Simulation summary

HfO2: polar orthorhombic HfO2 with 1 O, 1 Si, 1 Y and 1 H added, and 2 Hf removed, in charge state −2, structure 45840f by PBEsol => ΔE vs. initial structure 0.36 eV
Th2PtSn2Ge [Imm2], (001) surface by r2SCAN+rVV10 => γ_surf 0.78 J m-2
Si: silicon with 3 H added, structure 58434e by PBEsol => ΔE vs. initial structure -0.70 eV
UO3 [Pm-3m] by r2SCAN (on a learned potential's structures, which DFT didn't relax again where its forces were small, with any size correction from that potential's own relaxations) => 3D percolation barrier for vacancy-mediated O migration 0.66 eV
Ru2ThLa [Pm-3m, cubic] by r2SCAN+rVV10 => total magnetic moment per atom 0.00 Bohr magnetons per atom
Pt3Ti [Pmmn, orthorhombic] by r2SCAN => ΔEf -0.88 eV/atom
PtLa [Pm-3m, cubic] by r2SCAN+rVV10 => total magnetic moment per atom 0.00 Bohr magnetons per atom
AlB2-type Ga2Ba [P6/mmm, hexagonal] by PBE => density ρ 5.20 g/cm³, E_coh per atom 2.86 eV/atom, electronic density of states at the Fermi level N(EF) 0.71 per eV per atom